First-principles data

| Crystal | System | Method | Remark | Result |
|---|---|---|---|---|
| In-Ga-Zn oxide (amorphous, 10:1:1 metal atomic ratio) | In atom (neighbours O at 2.13, 2.16, 2.17, 2.17 and 2.64 Å; H at 1.80 Å; nearest metal In at 3.22 Å; 1.8 Å from the defect) at interstitial H (charge -1; as H on metal; nearest metals In at 1.8 Å, In at 1.8 Å, In at 3.2 Å, In at 3.3 Å and In at 3.5 Å) | LAK on r2SCAN geometries | such values missed their lab check, which had only other elements; a learned potential made the glass; usually not the lowest form at this charge; includes a lasting rearrangement of the glass | ¹¹⁵In quadrupolar coupling constant C_Q 232 MHz; quadrupolar asymmetry 0.32 |
| amorphous In-Ga-O with In:Ga = 3:1 | In atom (bonded to 5 O and 1 H; to 6 O without the defect; 2.25 Å from the defect) at an O vacancy holding one H (charge -1; as H on metal; the missing O was bonded to 3 In and 1 Ga; nearest metals Ga at 1.6 Å, In at 2.3 Å, In at 2.6 Å, In at 3.0 Å and In at 3.6 Å) | LAK on r2SCAN geometries | such values missed their lab check, which had only other elements; a learned potential made the glass; it may ionize in a larger cell; metals trap two of the electrons, and in HSE06 such forms are almost never as stable as charge +1 | ¹¹⁵In quadrupolar coupling constant C_Q -291 MHz |
| amorphous In-Ga-Zn oxide (In:Ga:Zn = 4:2:3) | In atom (bonded to 5 O; 3.75 Å from the defect) at an O vacancy (charge +2; the missing O was bonded to 2 In, 1 Ga and 1 Zn; nearest metals Zn at 1.8 Å, Ga at 2.5 Å, In at 2.6 Å, In at 2.7 Å and Zn at 3.5 Å) | LAK on r2SCAN geometries | such values missed their lab check, which had only other elements; a learned potential made the glass; the structure isn't a minimum in HSE06 | ¹¹⁵In quadrupolar coupling constant C_Q -144 MHz |
| amorphous InGaZnO4 of low density (5.53 g/cm³) | In atom (bonded to 5 O; 2.71 Å from the defect) at an O vacancy holding one H (charge -1; as H on metal; the missing O was bonded to 3 In and 1 Ga; nearest metals Ga at 1.9 Å, In at 2.6 Å, In at 2.7 Å, In at 3.1 Å and Ga at 3.2 Å) | LAK on r2SCAN geometries | such values missed their lab check, which had only other elements; a learned potential made the glass; metals trap two of the electrons, and in HSE06 such forms are almost never as stable as charge +1; includes a lasting rearrangement of the glass | ¹¹⁵In quadrupolar coupling constant C_Q -260 MHz |
| In-Ga-Zn oxide (amorphous, 3:1:1 metal atomic ratio) | In atom (bonded to 6 O; 3.75 Å from the defect) at an O vacancy holding one H (charge +1; as H on metal; the missing O was bonded to 2 In and 1 Ga; nearest metals Ga at 1.6 Å, In at 2.2 Å, In at 2.6 Å, In at 3.2 Å and In at 3.6 Å) | LAK on r2SCAN geometries | such values missed their lab check, which had only other elements; a learned potential made the glass | ¹¹⁵In quadrupolar coupling constant C_Q -184 MHz |
| In-Ga-Zn oxide (amorphous, 3:1:2 metal atomic ratio) | In atom (bonded to 7 O at 2.10 to 2.64 Å), quenched, defect-free, sample ID 7 | LAK on r2SCAN geometries | such values missed their lab check, which had only other elements; a learned potential made the glass | ¹¹⁵In quadrupolar coupling constant C_Q 268 MHz |
| amorphous In2O3 (a-In2O3) | In atom (neighbours O at 2.05, 2.14, 2.15, 2.35 and 2.55 Å; H at 1.84 Å; nearest metal In at 3.18 Å; 1.84 Å from the defect) at interstitial H (charge -1; as H on metal; nearest metals In at 1.8 Å, In at 2.0 Å, In at 2.8 Å, In at 3.2 Å and In at 3.3 Å) | DFT (r2SCAN) | such values missed their lab check, which had only other elements; a learned potential made the glass; usually not the lowest form at this charge; the sign means little, as η is near 1 | ¹¹⁵In quadrupolar coupling constant C_Q 268 MHz; quadrupolar asymmetry 0.99 |
| amorphous In-Zn-O with In:Zn = 2:1 | In atom (bonded to 6 O; to 5 O without the defect; 3.73 Å from the defect) at an O vacancy holding one H (charge +1; as H on metal; the missing O was bonded to 3 In; nearest metals In at 2.0 Å, In at 2.1 Å, In at 2.8 Å, In at 3.3 Å and In at 3.7 Å) | LAK on r2SCAN geometries | such values missed their lab check, which had only other elements; a learned potential made the glass | ¹¹⁵In quadrupolar coupling constant C_Q -203 MHz |
| amorphous In-Zn oxide (In:Zn = 1:1) | In atom (bonded to 6 O; 3.43 Å from the defect) at an O vacancy (charge 0; the missing O was bonded to 2 In and 2 Zn; nearest metals Zn at 1.6 Å, In at 2.0 Å, Zn at 2.1 Å, In at 2.3 Å and Zn at 3.4 Å) | DFT (r2SCAN) | such values missed their lab check, which had only other elements; a learned potential made the glass; it may ionize in a larger cell | ¹¹⁵In quadrupolar coupling constant C_Q 192 MHz; quadrupolar asymmetry 0.68 |
| In-Ga-Zn oxide (amorphous, 4:1:1 metal atomic ratio) | In atom (bonded to 6 O at 2.06 to 2.52 Å), quenched, defect-free, sample ID 2 | LAK on r2SCAN geometries | such values missed their lab check, which had only other elements; a learned potential made the glass; the sign means little, as η is near 1 | ¹¹⁵In quadrupolar coupling constant C_Q 313 MHz |
| amorphous In-Ga oxide (In:Ga = 2:1) | In atom (neighbours O at 2.12, 2.16, 2.16, 2.19, 2.29 and 2.39 Å; nearest metal Ga at 3.13 Å; 2.61 Å from the defect) at interstitial H (charge +1; as a hydroxyl; nearest metals In at 2.4 Å, In at 2.6 Å, In at 2.7 Å, In at 2.7 Å and Ga at 2.9 Å) | HSE06 on r2SCAN geometries | such values missed their lab check, which had only other elements; a learned potential made the glass | ¹¹⁵In quadrupolar coupling constant C_Q 244 MHz; quadrupolar asymmetry 0.52 |
| amorphous In-Ga-Zn oxide (In:Ga:Zn = 2:1:1) | In atom (bonded to 6 O; 3.80 Å from the defect) at an O vacancy holding one H (charge +1; as H on metal; the missing O was bonded to 1 In and 2 Ga; nearest metals Ga at 1.8 Å, In at 2.0 Å, Ga at 2.7 Å, Zn at 3.2 Å and In at 3.3 Å) | LAK on r2SCAN geometries | such values missed their lab check, which had only other elements; a learned potential made the glass | ¹¹⁵In quadrupolar coupling constant C_Q -104 MHz |
| In-Ga-Zn oxide (amorphous, 2:1:3 metal atomic ratio) | In atom (neighbours O at 2.11, 2.23, 2.24, 2.25 and 2.62 Å; H at 1.73 Å; nearest metal Ga at 3.12 Å; 1.73 Å from the defect) at interstitial H (charge -1; as H on metal; nearest metals In at 1.7 Å, Ga at 2.6 Å, Zn at 2.7 Å, Ga at 2.8 Å and Zn at 3.1 Å) | HSE06 on r2SCAN geometries | such values missed their lab check, which had only other elements; a learned potential made the glass; usually not the lowest form at this charge; includes a lasting rearrangement of the glass | ¹¹⁵In quadrupolar coupling constant C_Q -494 MHz; quadrupolar asymmetry 0.38 |
| amorphous In-Ga-Zn oxide (In:Ga:Zn = 1:2:1) | In atom (bonded to 6 O at 2.10 to 2.42 Å), defect-free, quenched sample 3 | r2SCAN with semicore states | such values missed their lab check, which had only other elements; a learned potential made the glass; the sign means little, as η is near 1 | ¹¹⁵In quadrupolar coupling constant C_Q -108 MHz |
| In-Ga-Zn oxide (amorphous, 5:1:3 metal atomic ratio) | In atom (bonded to 5 O at 2.09 to 2.27 Å), quenched, defect-free, sample ID 1 | HSE06 on r2SCAN geometries | such values missed their lab check, which had only other elements; a learned potential made the glass; the sign means little, as η is near 1 | ¹¹⁵In quadrupolar coupling constant C_Q 234 MHz |
| amorphous In-Ga-Zn oxide (In:Ga:Zn = 2:1:2) | In atom (bonded to 6 O at 2.09 to 2.52 Å), defect-free, quenched sample 4 | HSE06 on r2SCAN geometries | such values missed their lab check, which had only other elements; a learned potential made the glass | ¹¹⁵In quadrupolar coupling constant C_Q 354 MHz |
| In-Ga-Zn oxide (amorphous, 2:2:1 metal atomic ratio) | In atom (bonded to 6 O; 3.75 Å from the defect) at interstitial H (charge -1; as H on metal; nearest metals In at 1.7 Å, Ga at 2.5 Å, Ga at 2.6 Å, Zn at 3.2 Å and Ga at 3.3 Å) | DFT (r2SCAN) | such values missed their lab check, which had only other elements; a learned potential made the glass; usually not the lowest form at this charge; includes a lasting rearrangement of the glass | ¹¹⁵In quadrupolar coupling constant C_Q 190 MHz; quadrupolar asymmetry 0.49 |
| amorphous In-Zn-O with In:Zn = 1:2 | In atom (with a share of the trapped electrons; neighbours O at 2.14, 2.19, 2.31 and 2.33 Å; nearest metal Zn at 2.87 Å; 5.55 Å from the defect) at interstitial H (charge -1; as a hydroxyl; nearest metals Zn at 2.4 Å, Zn at 2.5 Å, In at 2.6 Å, In at 2.6 Å and In at 2.8 Å) | HSE06 on r2SCAN geometries | such values missed their lab check, which had only other elements; a learned potential made the glass; it may ionize in a larger cell; metals trap two of the electrons, and in HSE06 such forms are almost never as stable as charge +1; includes a lasting rearrangement of the glass | ¹¹⁵In quadrupolar coupling constant C_Q 223 MHz; quadrupolar asymmetry 0.32 |
| In-Ga-Zn oxide (amorphous, 1:3:2 metal atomic ratio) | In atom (bonded to 5 O; to 6 O without the defect; 2.69 Å from the defect) at an O vacancy (charge 0; the missing O was bonded to 1 In, 1 Ga and 2 Zn; nearest metals Ga at 1.5 Å, Zn at 1.5 Å, Zn at 2.3 Å, In at 2.7 Å and Ga at 3.4 Å) | HSE06 on r2SCAN geometries | such values missed their lab check, which had only other elements; a learned potential made the glass | ¹¹⁵In quadrupolar coupling constant C_Q 325 MHz |